First-principles data

Crystal	Space group	Case	Method	V/N [Å³ per atom]
AgBiBr₆Cs₂	Fm3̄m	biaxially strained by +1.2% in the (001) plane	DFT (PBEsol)	36
AlAs₂In₅P₄	P3m1	biaxially strained by +3% in the (112̄0) plane	SevenNet-0+D3(BJ) (machine-learned potential)	26